Calculated properties

NaMgCuF6 (P312) | PBEsol (remark: doubtful) | directionally averaged hole effective mass (harmonic mean): 6.917 mₑ
cadmium zinc telluride (CdZn5Te6) (#156) | WC (remark: doubtful: it includes the strain energy of another functional's geometry) | formation energy per atom: -0.38 eV/atom
LaRu2GeP (I4mm) | r²SCAN | volume per atom: 17.9 Å³ per atom
YSc3S4 (Pm-3m) | r²SCAN (remark: doubtful: it includes the strain energy of another functional's geometry) | formation energy per atom: -2.15 eV/atom
intermetallic Co4Ni2Pt3 (#12) | PBEsol+DMFT | calculated electronic band gap: 0.00 eV
lithium aluminum disulfide (LiAlS2) (#164) | PBEsol | static dielectric constant: 14.2
stannite-type copper cadmium tin selenide | SOGGA (remark: without LO-TO splitting) | ω_max(Γ): 228 cm-1
tin monosulfide (SnS) (#36) | r²SCAN+rVV10 | distance from tin to the furthest atom in its first coordination sphere: 2.659 Å
Ga4NPAs2 (#111) | PET-MAD-S 1.6 (machine-learned potential) (remark: without LO-TO splitting) | ω_max(Γ): 450 cm-1
ZnAl3 (P-6m2) | SCAN | volume per atom: 15.8 Å³ per atom
lead titanium oxide (Pb2Ti3O8) (#12), biaxially strained by +0.5% in the (010) plane | LDA | volume per atom: 13.2 Å³ per atom
Hg4CdSe4Te (#8) | PBEsol | density: 7.582 g/cc | ⟨dNN⟩: 2.666 Å | cell parameter a: 14.53 Å | b: 4.389 Å | cell parameter along the c axis: 10.73 Å | conventional-cell β: 119.6 degrees